DFT results

the C₂F₄-loss channel of H(H₃C)₂Si–CF₂CF₃ was studied in ωB97M-V (PySCF), where its reaction barrier height ΔE‡ equals 2.349 eV and its ΔE_r equals 0.262 eV.
Within ωB97M-V (PySCF, def2-TZVPD), the C₂F₄-loss channel of (H₃C)₃Si–CF₂CF₃ is found to have a reaction barrier height ΔE‡ of 2.461 eV and a ΔE_r of 0.229 eV.
the COF₂-loss channel of H₂(H₃C)Si–OCF₃ was studied in ωB97M-V (PySCF, def2-TZVPD, basis: jun-cc-pV(Q+d)Z), where its reaction barrier height ΔE‡ equals 1.370 eV and its ΔE_r equals -0.024 eV.
Within OrbMol (a learned potential, on PBE0 structures), the F₃Si-OSiF₃ + HF + CH₃OH reaction is found to have a reaction barrier height ΔE‡ of -0.084 eV and a ΔE_r of -0.178 eV.
CF3COF leaving H3Si-OCF2CF3 was studied in OrbMol (a learned potential, on PBE0 structures), where its reaction barrier height ΔE‡ equals 1.423 eV and its ΔE_r equals -0.004 eV.
Within CCSD(T) at the basis limit, the CO-loss channel of H₃Si–OCF is found to have a reaction barrier height ΔE‡ of 0.519 eV and a ΔE_r of -2.396 eV.
Within OrbMol (a learned potential, on PBE0 structures), F₂(H₃SiO)Si–OSiH₃ + HF is found to have a reaction barrier height ΔE‡ of 0.804 eV and a ΔE_r of -0.101 eV.
the CF₂-loss channel of (H₃C)(H₃SiO)₂Si–CF₃ was studied in CCSD(T) at the basis limit, where its reaction barrier height ΔE‡ equals 1.492 eV and its ΔE_r equals 0.528 eV.
Within OrbMol (a learned potential, on PBE0 structures), the exchange channel of the reaction between F₃Si–OH and CH₃F is found to have a reaction barrier height ΔE‡ of 2.487 eV and a ΔE_r of -0.226 eV.
the F₂(HO)Si-OSiH₃ + HF + H₂O reaction was studied in CCSD(T) at the basis limit, where its reaction barrier height ΔE‡ equals 0.139 eV and its ΔE_r equals -0.088 eV.
Within OrbMol (a learned potential, on PBE0 structures), the COF₂-loss channel of H₃Si–OCF₃ is found to have a reaction barrier height ΔE‡ of 1.395 eV and a ΔE_r of -0.032 eV.
Within B3LYP-D4 (Psi4), the 2HF + H₃Si-OH reaction is found to have a reaction barrier height ΔE‡ of 0.023 eV and a ΔE_r of -0.427 eV.
F₂(H₃SiO)Si–OCF₃ + HF was studied in B3LYP-D4 (Psi4), where its reaction barrier height ΔE‡ equals 1.101 eV and its ΔE_r equals -0.365 eV.
Within r2SCAN-D4 (Psi4, basis: jun-cc-pV(Q+d)Z), the exchange channel of the reaction between F₃Si–OCF₃ and COF₂ is found to have a reaction barrier height ΔE‡ of 1.460 eV and a ΔE_r of -0.471 eV.